DFT results

HSE06 (partly with r²SCAN force constants) + T-matrix and Boltzmann transport gives the Y_Ga defect in zinc-blende GaAs (charge state 0, 1×10²⁰ defects per cm³) (remark: the same calculation in r2SCAN missed its lab check; from a small supercell, whose images affect the defect strongly) a κ_ph at 300 K for a 20 nm phonon-boundary scattering length of 5.72 W/(m·K), a κ_ph at 300 K for a 100 nm phonon-boundary scattering length of 10.6 W/(m·K) and a κ_ph at 300 K for a 1000 nm phonon-boundary scattering length of 16.5 W/(m·K). r²SCAN with HSE06 band edges gives the F_O defect in ferroelectric LiTaO₃ (best-case growth conditions for incorporation, μ_F = -4.59 eV and μ_O = -4.2 eV with the elemental standard states as zero) (remark: not checked against measurements) a ΔE_f(q = +1) with the Fermi energy at the VBM of -3.82 eV and an energy of defect formation with the Fermi level at the gap centre of -1.10 eV. PBEsol ΔSCF on r²SCAN geometries predicts that a Ta atom (bonded to 6 N at 2.18 to 2.29 Å and 2 Ta at 2.75 to 2.80 Å; 2.0 Å into the electrode from the electrode's outer plane) in a stack of HfO₂ (amorphous) contacted on both sides by TaN(001) (remark: atoms' shifts narrowly missed their lab check; one small model of the interface) has a ΔE_B(Ta 4f) relative to TaF₅ vapor (solid referred to the Fermi level, vapor to the vacuum level) of -11.58 eV, a ΔE_B(Ta 4f) relative to the mean line inside the electrode of -0.24 eV, a tantalum 4f binding energy shift excluding final-state screening, measured from the average line inside the electrode of -0.30 eV and a final-state component of the Ta 4f CLS (vs. mean line in the electrode interior) of 0.06 eV. r2SCAN gives an O atom (neighbours Zn at 1.85 Å (which has 3 O), In at 2.07 Å (4 O), In at 2.17 Å (6 O); 3.17 Å from the defect) at an O vacancy (charge +1; the missing O was bonded to 1 In, 1 Ga and 1 Zn; nearest metals Ga at 1.6 Å, In at 2.3 Å, Zn at 2.6 Å, Ga at 3.4 Å and Zn at 3.5 Å) in amorphous InGaZnO_x (In/Ga/Zn molar ratio 2/1/1) (remark: a learned potential made the glass; this form is never the stable one in HSE06) a local s spin magnetization inside the PAW sphere of 0.004 electrons and an α minus β p-electron population in the atom's PAW sphere of 0.067 electrons. TASK gives an Si2=N• dangling bond near the Si₂N₂O/Si(001) interface (a-Si₂N₂O side of interface 1, d = 0.4 Å) (remark: one site in one model; shallow levels aren't counted; the defect moves or rebonds away from this site) an equilibrium charge state at E_F = E_VBM of Si of 1 e and a stable charge state at the Si CBM of 0.00 e. RPBE on r²SCAN+rVV10 geometries predicts that single molybdenum adatom on suspended monolayer MoSe₂ (1H polytype) without defects (remark: not checked against measurements; assumes that the spin changes freely; a lower state that displaces an atom of the sheet isn't counted) has an E_b for penetration through the sheet, from the most stable site of 0.93 eV. r²SCAN with half a core hole gives an O atom (neighbours Ga at 1.86 Å (which has 4 O), Ga at 1.91 Å (4 O), Zn at 2.06 Å (4 O)) in amorphous InGaZnO_x (In/Ga/Zn molar ratio 1/1/4) (melt-quench model no. 3, without defects, 1 eV smearing, energy calibration from the experimental ZnO peak position) (remark: such values missed their lab check; a learned potential made the glass) an O K-edge XANES onset energy at σ = 0.25 Mb of 532.76 eV, a center of gravity of the O K-edge absorption from 528 to 548 eV of 538.71 eV and an O K-edge absorption peak energy (single peak) of 537.7 eV. CCSD(T)//PBE0-D3(BJ) gives the gas-phase reaction B(nBu)Cl2 → BHCl2 + C4H8 (C4H8: 1-butene) (remark: not checked against measurements) a ΔH_rxn at 298 K of 131.7 kJ/mol. rev-vdW-DF2 gives SiHSiH adsorbed on the Ru (101̄1) facet (remark: an adsorbate has partly split) a Bader net charge Q_ads of 0.76 e, an adsorbate-induced work function change, one adsorbate per 0.93 nm² of -0.06 eV and an ω_max of the adsorbate (harmonic) of 2098 1/cm. HSE06 on r²SCAN geometries gives an O atom (bonded to 2 In and 1 Zn; 1.90 Å from the defect) at an O vacancy holding two H (charge 0; as two H on metals; the missing O was bonded to 4 In; nearest metals In at 2.1 Å, In at 2.3 Å, In at 2.3 Å, In at 2.5 Å and Zn at 3.5 Å) in reduced-density amorphous InGaZnO₄ (ρ = 5.53 g cm⁻³) (remark: such values missed their lab check; a learned potential made the glass; the structure isn't a minimum in HSE06; the sign means little, as η is near 1) a ¹⁷O quadrupolar coupling constant C_Q of 4.88 MHz. rev-vdW-DF2//r²SCAN+rVV10 predicts that the reaction O-H* + HfCl4 → O-HfCl3* + HCl at a full inhibitor layer of bis(dimethylamino)dimethylsilane (bound by SiMe2(NMe2)2 + 2 H* → SiC4H13N* + C2H7N; 2.0 per nm²), less one molecule per cell, on W native oxide, modeled as a-WO₃ with 4.1 OH/nm² (supercell area of 1.46 nm²) (remark: not checked against measurements; an unconfirmed saddle; one patch of a glass that a learned potential made) has a transition-state level, with the zero of energy at the separated reactants of -1.16 eV, a ΔE‡ (from the adsorbed state) of 0.57 eV and a transition-state destabilization by the inhibitor (positive if raised), inhibited minus uninhibited surface at their respective best sites of -0.56 eV. HSE06-D3(BJ)//r²SCAN+rVV10 with a ωB97M-V cluster correction predicts that the etch step (*Si)SiF3 + HCl(g) → *SiH + SiClF3(g) (HCl breaking the last Si-Si back bond) on H-terminated Si(111) (one H per surface Si atom) (in-plane cell area of 1.15 nm²) (remark: r2SCAN+rVV10 missed its lab check on barriers) has an intrinsic activation barrier (referenced to the adsorbed reactants) of 1.93 eV, a transition-state energy minus the sum of the isolated reactant energies of 1.74 eV, a reverse barrier height measured from the adsorbed product state of 2.60 eV and an overall activation barrier including desorption (largest uphill energy difference from any state to a later one) of 1.93 eV. r²SCAN-D4//ωB97X-D3(BJ) predicts that the gas-phase ion-pair formation e⁻ + AlF3 → AlF2⁺ + F⁻ + e⁻ (remark: not checked against measurements) has a 0 K thermochemical threshold energy of 12.00 eV. r2SCAN gives the 14 O atoms (those within 4 Å of the defect) at an O vacancy holding one H (charge +1; as H on metal; the missing O was bonded to 3 In and 1 Ga; nearest metals Ga at 1.9 Å, In at 2.2 Å, In at 2.4 Å, In at 2.5 Å and Ga at 3.4 Å) in amorphous InGaZnO_x (In/Ga/Zn molar ratio 2/1/2) (remark: not checked against measurements; a learned potential made the glass; without the cell's charged background, about 0.2 eV higher per unit of positive charge) a mean initial-state ΔE_B(O 1s) relative to the same atoms with no defect of 0.16 eV. PBEsol predicts that an ordered alloy with Sn on 1 of 2 Ge sites in Ge (space group Fd-3m) (neutral GeSn cell of symmetry F-43m, in shear on (111) along [11-2], other stresses relaxed) has a shear force per unit deformed area at 1.4% shear strain of 0.34 GPa, a shear force per unit deformed area at 3.5% shear strain of 0.83 GPa, a shear force per unit deformed area at 7% shear strain of 1.57 GPa, a shear force per unit deformed area at 10.5% shear strain of 2.20 GPa, a shear force per unit deformed area at 14% shear strain of 2.66 GPa and a shear force per unit deformed area at 17.5% shear strain of 2.99 GPa. rev-vdW-DF2 gives N at the S site of monolayer PdS₂ in the pentagonal phase (free-standing) (remark: not checked against measurements) an E_form (neutral) relative to the isolated N₂ molecule and α-S of 2.01 eV.